Q: What does rSCAN give for the (110) surface of diamond-cubic Ge (Fd-3m) (8.0 Å film, hydrogen-capped)?
A: The ionization energy is 4.65 eV.